Relaxed structures from a DFT study of CH3CHI adsorbed on Mo(110) precovered with 10.7 CO per nm²

They can include metastable forms and reference structures, such as a clean host or a free molecule. Learned potentials proposed many of the starting structures, and made any amorphous part.

A slab (C14H4IMo64O12), relaxed in rev-vdW-DF2 with the first 32 atoms held:
95
Lattice="10.9074 0 0 -3.6358 10.2836 0 0 0 25" pbc="T T F"
Mo 0 0 6
Mo 2.727 0 6
Mo 5.454 0 6
Mo 8.181 0 6
Mo -0.909 2.571 6
Mo 1.818 2.571 6
Mo 4.545 2.571 6
Mo 7.272 2.571 6
Mo -1.818 5.142 6
Mo 0.909 5.142 6
Mo 3.636 5.142 6
Mo 6.363 5.142 6
Mo -2.727 7.713 6
Mo 0 7.713 6
Mo 2.727 7.713 6
Mo 5.454 7.713 6
Mo 0.909 1.285 8.226
Mo 3.636 1.285 8.226
Mo 6.363 1.285 8.226
Mo 9.089 1.285 8.226
Mo 0 3.856 8.226
Mo 2.727 3.856 8.226
Mo 5.454 3.856 8.226
Mo 8.181 3.856 8.226
Mo -0.909 6.427 8.226
Mo 1.818 6.427 8.226
Mo 4.545 6.427 8.226
Mo 7.272 6.427 8.226
Mo -1.818 8.998 8.226
Mo 0.909 8.998 8.226
Mo 3.636 8.998 8.226
Mo 6.363 8.998 8.226
Mo 4.552 2.572 10.419
Mo 7.275 2.571 10.437
Mo 3.643 5.131 10.443
Mo 6.357 5.139 10.428
Mo -0.023 7.726 10.448
Mo 5.448 7.714 10.404
Mo 8.174 0.002 10.459
Mo 10.899 0.011 10.452
Mo -0.893 2.577 10.46
Mo 1.826 2.557 10.453
Mo 0.897 5.14 10.497
Mo 9.078 5.13 10.454
Mo -2.711 7.727 10.459
Mo 2.705 7.708 10.457
Mo -0.903 10.276 10.489
Mo 1.826 10.28 10.461
Mo 8.197 3.876 12.627
Mo 1.86 6.421 12.578
Mo 4.547 6.425 12.646
Mo 7.226 6.468 12.626
Mo 3.621 1.228 12.712
Mo 6.33 1.247 12.699
Mo 0.926 1.299 12.712
Mo 9.082 1.3 12.671
Mo 2.786 3.846 12.732
Mo 0.044 3.855 12.674
Mo 5.504 3.863 12.687
Mo -0.994 6.449 12.727
Mo -1.818 9.001 12.706
Mo 3.686 8.998 12.708
Mo 6.398 9.029 12.694
Mo 0.921 8.956 12.781
H 0.211 7.328 13.971
C 1.746 4.792 14.236
C -0.756 8.019 14.25
C 7.385 9.575 14.41
C 2.912 0.732 14.536
C 0.452 2.04 14.538
C 3.674 3.347 14.506
C 6.307 3.889 14.543
C 1.988 8.584 14.498
C 4.674 9.075 14.506
C 5.728 1.083 14.639
C 8.484 1.622 14.58
C 6.946 6.81 14.614
C 4.207 6.271 14.659
I -1.409 4.766 14.895
O 1.532 5.17 15.342
O 2.16 8.376 15.635
O -3.359 9.679 15.567
O 2.743 0.619 15.682
O 8.371 1.731 15.729
O 0.382 2.258 15.678
O 3.799 3.246 15.66
O 6.508 3.92 15.688
O 4.843 9.093 15.659
O 5.58 1.011 15.784
O 4.077 6.198 15.8
O 6.901 6.916 15.766
C -0.784 7.996 15.755
H -1.817 7.893 16.118
H -0.184 7.169 16.162
H -0.396 8.925 16.193

A slab (C14H4IMo64O12), relaxed in rev-vdW-DF2 with the first 32 atoms held:
95
Lattice="10.9074 0 0 -3.6358 10.2836 0 0 0 25" pbc="T T F"
Mo 0 0 6
Mo 2.727 0 6
Mo 5.454 0 6
Mo 8.181 0 6
Mo -0.909 2.571 6
Mo 1.818 2.571 6
Mo 4.545 2.571 6
Mo 7.272 2.571 6
Mo -1.818 5.142 6
Mo 0.909 5.142 6
Mo 3.636 5.142 6
Mo 6.363 5.142 6
Mo -2.727 7.713 6
Mo 0 7.713 6
Mo 2.727 7.713 6
Mo 5.454 7.713 6
Mo 0.909 1.285 8.226
Mo 3.636 1.285 8.226
Mo 6.363 1.285 8.226
Mo 9.089 1.285 8.226
Mo 0 3.856 8.226
Mo 2.727 3.856 8.226
Mo 5.454 3.856 8.226
Mo 8.181 3.856 8.226
Mo -0.909 6.427 8.226
Mo 1.818 6.427 8.226
Mo 4.545 6.427 8.226
Mo 7.272 6.427 8.226
Mo -1.818 8.998 8.226
Mo 0.909 8.998 8.226
Mo 3.636 8.998 8.226
Mo 6.363 8.998 8.226
Mo 8.174 -0.001 10.428
Mo -0.898 2.579 10.445
Mo 1.824 2.572 10.44
Mo 4.525 2.583 10.45
Mo 6.355 5.141 10.434
Mo -2.69 7.698 10.441
Mo -0.909 10.274 10.423
Mo 5.468 0.011 10.47
Mo 7.258 2.57 10.461
Mo 0.886 5.134 10.465
Mo 9.086 5.133 10.476
Mo 3.639 5.155 10.456
Mo -0.002 7.697 10.48
Mo 2.721 7.724 10.457
Mo 5.466 7.739 10.455
Mo 7.266 10.266 10.456
Mo 0.934 1.291 12.636
Mo 6.372 1.306 12.619
Mo 9.074 1.268 12.623
Mo -0.005 3.828 12.644
Mo 7.282 6.425 12.615
Mo 6.358 8.989 12.608
Mo 3.671 1.339 12.683
Mo 2.704 3.869 12.682
Mo 5.486 3.86 12.71
Mo 8.179 3.874 12.655
Mo 4.526 6.405 12.691
Mo 1.828 6.484 12.679
Mo -1.822 8.963 12.689
Mo 0.895 9.037 12.722
Mo 3.645 9.013 12.756
Mo -0.908 6.431 12.852
C 6.337 3.16 14.412
C 4.483 5.312 14.445
C 4.669 8.271 14.389
C -2.851 9.094 14.426
C -0.047 9.584 14.44
C 2.743 9.959 14.37
C 1.913 4.355 14.467
C 9.03 0.935 14.637
C 3.718 2.15 14.552
C 7.079 6.251 14.625
C 1.961 7.23 14.565
C 0.938 1.579 14.658
I -1.375 4.091 15.082
C -0.772 6.278 15.091
H 0.275 6 15.227
O 6.59 2.901 15.526
O 4.946 8.149 15.52
O 7.668 9.141 15.527
O 2.558 10.255 15.488
O 1.71 4.474 15.614
O 4.413 5.154 15.601
O -0.243 9.764 15.582
O 3.786 2.347 15.694
O 2.054 7.436 15.707
O 8.978 0.78 15.781
O 0.956 1.673 15.808
O 6.954 6.143 15.768
C -1.166 6.939 16.389
H -2.197 7.279 16.47
H -0.508 7.814 16.504
H -0.94 6.283 17.245

A slab (C14H4IMo64O12), relaxed in rev-vdW-DF2 with the first 32 atoms held:
95
Lattice="10.9074 0 0 -3.6358 10.2836 0 0 0 25" pbc="T T F"
Mo 0 0 6
Mo 2.727 0 6
Mo 5.454 0 6
Mo 8.181 0 6
Mo -0.909 2.571 6
Mo 1.818 2.571 6
Mo 4.545 2.571 6
Mo 7.272 2.571 6
Mo -1.818 5.142 6
Mo 0.909 5.142 6
Mo 3.636 5.142 6
Mo 6.363 5.142 6
Mo -2.727 7.713 6
Mo 0 7.713 6
Mo 2.727 7.713 6
Mo 5.454 7.713 6
Mo 0.909 1.285 8.226
Mo 3.636 1.285 8.226
Mo 6.363 1.285 8.226
Mo 9.089 1.285 8.226
Mo 0 3.856 8.226
Mo 2.727 3.856 8.226
Mo 5.454 3.856 8.226
Mo 8.181 3.856 8.226
Mo -0.909 6.427 8.226
Mo 1.818 6.427 8.226
Mo 4.545 6.427 8.226
Mo 7.272 6.427 8.226
Mo -1.818 8.998 8.226
Mo 0.909 8.998 8.226
Mo 3.636 8.998 8.226
Mo 6.363 8.998 8.226
Mo 9.986 2.592 10.449
Mo 3.652 5.127 10.429
Mo 6.369 5.146 10.447
Mo -2.721 7.716 10.416
Mo -0.882 10.276 10.447
Mo 1.806 10.276 10.425
Mo 0.011 0.019 10.453
Mo 1.827 2.551 10.45
Mo 4.557 2.572 10.458
Mo 7.273 2.577 10.476
Mo 9.076 5.144 10.497
Mo 0.895 5.16 10.483
Mo -0.031 7.712 10.453
Mo 2.703 7.69 10.452
Mo 5.45 7.722 10.452
Mo 4.536 10.281 10.454
Mo 0.902 1.28 12.589
Mo 0.015 3.84 12.581
Mo 4.53 6.439 12.638
Mo 1.821 6.455 12.6
Mo 9.123 1.285 12.673
Mo 6.406 1.352 12.718
Mo 5.463 3.848 12.701
Mo 2.735 3.869 12.677
Mo 8.194 3.877 12.699
Mo 7.253 6.399 12.693
Mo -1.798 8.985 12.658
Mo 0.929 8.995 12.7
Mo 6.357 8.973 12.682
Mo 3.646 9.059 12.692
Mo 3.644 1.28 12.753
Mo -0.96 6.488 12.857
C 2.465 2.023 14.306
C 10.069 0.823 14.407
C 2.13 4.723 14.383
C 4.597 0.643 14.472
C 7.094 2.008 14.502
C 7.051 5.5 14.49
C 1.509 8.204 14.453
C 6.728 8.257 14.542
C 4.779 3.78 14.627
C 4.268 6.687 14.65
C -1.587 9.402 14.638
C 4.025 9.511 14.644
I -1.065 3.971 15.073
C -0.767 6.208 15.082
H 0.313 6.138 15.245
O 2.107 2.111 15.425
O 10.385 0.744 15.533
O 1.966 4.969 15.519
O 4.799 0.54 15.618
O 7.274 2.214 15.639
O 6.961 5.259 15.632
O 1.649 7.944 15.585
O 6.767 8.139 15.699
O 4.593 3.684 15.763
O 4.2 6.718 15.799
O -1.526 9.653 15.763
O 4.142 9.664 15.783
C -1.338 6.741 16.378
H -2.416 6.905 16.389
H -0.831 7.694 16.585
H -1.072 6.084 17.222

A slab (C14H4IMo64O12), relaxed in rev-vdW-DF2 with the first 32 atoms held:
95
Lattice="10.9074 0 0 -3.6358 10.2836 0 0 0 25" pbc="T T F"
Mo 0 0 6
Mo 2.727 0 6
Mo 5.454 0 6
Mo 8.181 0 6
Mo -0.909 2.571 6
Mo 1.818 2.571 6
Mo 4.545 2.571 6
Mo 7.272 2.571 6
Mo -1.818 5.142 6
Mo 0.909 5.142 6
Mo 3.636 5.142 6
Mo 6.363 5.142 6
Mo -2.727 7.713 6
Mo 0 7.713 6
Mo 2.727 7.713 6
Mo 5.454 7.713 6
Mo 0.909 1.285 8.226
Mo 3.636 1.285 8.226
Mo 6.363 1.285 8.226
Mo 9.089 1.285 8.226
Mo 0 3.856 8.226
Mo 2.727 3.856 8.226
Mo 5.454 3.856 8.226
Mo 8.181 3.856 8.226
Mo -0.909 6.427 8.226
Mo 1.818 6.427 8.226
Mo 4.545 6.427 8.226
Mo 7.272 6.427 8.226
Mo -1.818 8.998 8.226
Mo 0.909 8.998 8.226
Mo 3.636 8.998 8.226
Mo 6.363 8.998 8.226
Mo 8.19 0.008 10.444
Mo 1.819 2.557 10.447
Mo 4.546 2.562 10.432
Mo 7.276 2.579 10.449
Mo 3.643 5.129 10.435
Mo 6.355 5.132 10.431
Mo 5.456 7.715 10.438
Mo 1.835 10.282 10.438
Mo 0.001 0.003 10.457
Mo -0.894 2.584 10.471
Mo 0.901 5.145 10.497
Mo 9.084 5.139 10.465
Mo -2.72 7.715 10.452
Mo -0.016 7.741 10.458
Mo 2.73 7.706 10.45
Mo -0.912 10.28 10.46
Mo 1.864 6.409 12.561
Mo 7.253 6.457 12.648
Mo 3.628 1.224 12.692
Mo 6.334 1.236 12.689
Mo 0.918 1.286 12.702
Mo 9.073 1.279 12.677
Mo 0.047 3.861 12.69
Mo 2.796 3.862 12.717
Mo 5.5 3.876 12.704
Mo 8.2 3.892 12.657
Mo -0.967 6.436 12.727
Mo 4.57 6.418 12.651
Mo 3.6 8.94 12.691
Mo -1.848 8.985 12.741
Mo 0.869 8.974 12.668
Mo 6.34 8.981 12.697
H 0.451 7.413 13.885
C 1.753 4.769 14.229
C -0.481 8.134 14.212
C 5.498 1.37 14.535
C 8.222 1.712 14.46
C 0.126 1.86 14.469
C 3.876 3.765 14.497
C 6.386 4.096 14.511
C 2.633 9.03 14.467
C 5.416 9.369 14.473
C -2.761 9.476 14.497
C 2.811 1.208 14.553
C 4.139 6.677 14.627
C 6.987 6.888 14.62
I -1.347 4.807 14.919
O 1.575 5.224 15.315
O 8.074 1.847 15.609
O -0.041 2.02 15.615
O 2.355 8.996 15.599
O 5.229 9.438 15.622
O -2.95 9.589 15.64
O 2.645 1.198 15.703
O 5.362 1.392 15.688
O 3.939 3.76 15.66
O 6.575 4.165 15.657
C -0.456 8.116 15.721
O 3.994 6.71 15.771
O 6.95 7.007 15.771
H 0.355 7.475 16.1
H -1.405 7.752 16.14
H -0.289 9.126 16.125

A slab (C12Mo64O12), relaxed in rev-vdW-DF2 with the first 32 atoms held:
88
Lattice="10.9074 0 0 -3.6358 10.2836 0 0 0 25" pbc="T T F"
Mo 0 0 6
Mo 2.727 0 6
Mo 5.454 0 6
Mo 8.181 0 6
Mo -0.909 2.571 6
Mo 1.818 2.571 6
Mo 4.545 2.571 6
Mo 7.272 2.571 6
Mo -1.818 5.142 6
Mo 0.909 5.142 6
Mo 3.636 5.142 6
Mo 6.363 5.142 6
Mo -2.727 7.713 6
Mo 0 7.713 6
Mo 2.727 7.713 6
Mo 5.454 7.713 6
Mo 0.909 1.285 8.226
Mo 3.636 1.285 8.226
Mo 6.363 1.285 8.226
Mo 9.089 1.285 8.226
Mo 0 3.856 8.226
Mo 2.727 3.856 8.226
Mo 5.454 3.856 8.226
Mo 8.181 3.856 8.226
Mo -0.909 6.427 8.226
Mo 1.818 6.427 8.226
Mo 4.545 6.427 8.226
Mo 7.272 6.427 8.226
Mo -1.818 8.998 8.226
Mo 0.909 8.998 8.226
Mo 3.636 8.998 8.226
Mo 6.363 8.998 8.226
Mo 3.652 5.124 10.44
Mo 6.353 5.158 10.44
Mo 8.154 7.725 10.441
Mo -0.891 10.282 10.443
Mo 1.806 10.273 10.43
Mo 0.007 0.026 10.471
Mo -0.908 2.59 10.455
Mo 1.846 2.55 10.478
Mo 4.55 2.569 10.455
Mo 7.283 2.584 10.476
Mo 0.916 5.119 10.467
Mo 9.075 5.159 10.47
Mo -0.024 7.704 10.463
Mo 2.706 7.68 10.45
Mo 5.455 7.727 10.456
Mo 4.538 10.28 10.458
Mo 0.918 1.274 12.62
Mo -0.019 3.886 12.579
Mo 8.189 3.872 12.64
Mo -0.919 6.438 12.594
Mo 1.822 6.433 12.608
Mo 6.412 1.34 12.697
Mo 9.152 1.311 12.708
Mo 2.728 3.861 12.712
Mo 5.459 3.874 12.682
Mo 4.541 6.414 12.65
Mo 7.274 6.439 12.713
Mo -1.822 9.032 12.657
Mo 0.908 8.969 12.695
Mo 6.345 8.986 12.72
Mo 3.667 9.056 12.687
Mo 3.673 1.282 12.774
C 7.402 2.221 14.278
C 1.646 4.566 14.28
C 8.309 5.758 14.327
C 4.745 0.672 14.443
C 2.592 1.916 14.406
C 1.367 8.063 14.449
C 10.132 0.998 14.463
C 4.177 6.665 14.646
C 6.759 8.242 14.575
C 4.006 9.567 14.635
C 5.008 3.955 14.681
C -1.383 9.028 14.656
O 1.152 4.754 15.334
O 7.65 2.566 15.383
O 8.772 5.544 15.387
O 2.26 2.022 15.523
O 4.993 0.559 15.58
O 10.484 0.928 15.572
O 1.473 7.752 15.568
O 6.839 8.044 15.718
O 4.862 3.904 15.823
O 4.048 6.716 15.791
O -1.241 9.053 15.801
O 4.112 9.755 15.77
